Simulation summary

[SevenNet-l3i5 (machine-learned potential)] RhRuHf2 (Fm-3m): energy of formation = -0.85 eV/atom